Sc$_{2}$MnAlC (P4/mmm) by optB88-vdW (remark: doubtful: it includes the strain energy of another functional's geometry) → E$_{mix}$ (ref. Mn$_{3}$AlC and Sc$_{3}$AlC, both Pm-3m) -23.44 meV/atom